At the PET-OMat-S+D3(BJ) (machine-learned potential) level, KHgInBr$_6$ in P312, no. 149 shows a cell volume per atom of 34.1 A^3/atom. At the HISS level, YAu2In in Fm-3m (on the lattice of ZrAu2In) shows a wavenumber of the lowest-lying optical phonon at the Brillouin zone centre (negative if imaginary) of 82.76 1/cm. At the r2SCAN+D3(BJ) level, Ga$_3$AlN$_2$As$_2$ in Fmm2, no. 42 shows a formation enthalpy of -0.36 eV atom⁻¹. At the MACE-MPA-0 (machine-learned potential) level, Mg$_2$Zn$_2$SeTe$_3$ in P$\bar{4}$m2, no. 115 shows a cell volume per atom of 30.5 A^3/atom. According to DFT (r2SCAN), CaPd$_2$AsP$_3$ in Imm2, no. 44 has a cell volume per atom of 19.8 A^3/atom. At the DFT (PBEsol) level, Rb$_4$HgP$_2$ in R$\bar{3}$m, no. 166 (remark: doubtful) shows a one-third of the trace of the high-frequency dielectric tensor of 5.057, a direction-averaged lattice contribution to the thermal conductivity at 300 K of 0.858 W/(m K), a phonon thermal conductivity perpendicular to the c-axis at 300 K of 0.874 W/(m K), a lattice thermal conductivity parallel to c (300 K) of 0.826 W/(m K), a mean κ$_{lat}$ of the monoisotopic crystal at T = 300 K of 0.860 W/(m K) and a direction-averaged n(0) of 2.249. According to hybrid DFT (HSE06), KRhF6 in R-3 (at 15 GPa) (remark: doubtful) has a theoretical energy band gap of 1.72 eV. According to DFT (r2SCAN), Zn$_7$S$_2$Te$_5$ in R3m, no. 160 has an electron effective mass of 0.17 mₑ. At the DFT (r2SCAN) level, Cu3Au-type Ni$_3$In shows a mean density of states in a window of roughly ±0.4 eV centred on E$_F$ of 0.732 states/eV per atom, a DOS spin polarization near E$_F$ of -52.65 % and a largest local magnetic moment (spin contribution) of 0.340 μB. At the B3PW91 level, MgCd$_3$Te$_4$ in P3m1, no. 156 (fixed MgZn$_3$Te$_4$ cell) shows a theoretical energy band gap of 2.63 eV. According to MACE-MPA-0 (machine-learned potential), SrLaPt$_2$Ga$_2$ in P$\bar{3}$m1, no. 164 (remark: without LO-TO splitting) has a highest optical phonon frequency at Γ of 166 1/cm. At the SCAN level, Zr$_3$TiO$_8$ in P$\bar{4}$3m, no. 215 shows a cell volume per atom of 10.9 A^3/atom.